We ran DFT-HSE06 on the trigonal ordered HgS<sub>0.5</sub>Te<sub>0.5</sub> (11-20) surface (P3m1, No. 156) (8.8 Å film) and found that its VBM depth below vacuum is 5.76 eV.